Computed values

Task: estimate the DFT (r2SCAN) result for HfNbCN (R3m, rhombohedral) (superlattice with 4/4 periodicity).
Answer: theoretical density 10.74 g/cc, ⟨d_NN⟩ 2.232 Å, lattice parameter a 3.198 Å, cell parameter along the c axis 62.27 Å, average nearest-neighbor distance around Hf (CN = 6) 2.268 Å and average nearest-neighbor distance around Nb (CN = 6) 2.246 Å

Q: What does AM05 give for HfTiSi₂O₈ (Cmmm, orthorhombic) (superlattice with 1/1 periodicity)?
A: The average electron effective mass is 0.77 mₑ.

Q: What does DFT-PBEsol give for marcasite-type OsAs₂ (remark: doubtful)?
A: The mean high-frequency relative permittivity is 20.25 and the isotropically averaged refractive index n(λ → ∞) is 4.500.

Q: What does DFT-PBEsol give for BaSrPt₂Al₂ (Pmm2, orthorhombic) (superlattice with 1/1 periodicity)?
A: The calculated energy band gap is 0.00 eV.

Q: What does DFT (r2SCAN) give for a 2D sheet of ZrSSe (remark: doubtful: it includes the strain energy of another functional's geometry)?
A: The formation energy is -1.67 eV per atom.

Q: What does DFT-PBEsol give for Hf3O (P6322)?
A: The V/N is 16.6 Å³ per atom.

Task: estimate the DFT (r2SCAN) result for CdZnSe₂ (P4̄m2, tetragonal).
Answer: directional harmonic mean hole mass ⟨1/m_h*⟩⁻¹ 0.247 mₑ

Task: estimate the AM05 result for MAX-phase Nb₂GaC.
Answer: DOS near E_F (about ±0.4 eV) 0.418 states/eV per atom

Task: estimate the DFT (LDA) result for a 2D sheet of GaS (bilayer, one layer rotated by 180°, S at the hollow site).
Answer: calculated minimum direct energy gap 2.067 eV

Task: estimate the EAM (force field) result for NiAgCu₂ (I4/mmm, tetragonal).
Answer: V/N 13.3 Å³ per atom

Task: estimate the hybrid DFT (HSE06) result for a 2D sheet of PtSSe (double layer, interlayer rotation 180°, S at the Pt top site) (remark: doubtful).
Answer: electron affinity (EA) 3.98 eV

Q: What does DFT-PBE give for K₂TaNbO₆ (R3m, rhombohedral)?
A: The theoretical density is 5.621 g/cc, the ⟨d_NN⟩ is 2.099 Å, the lattice parameter a is 5.715 Å, the cell parameter along the c axis is 14.04 Å and the average nearest-neighbor distance around K (CN = 6) is 2.826 Å.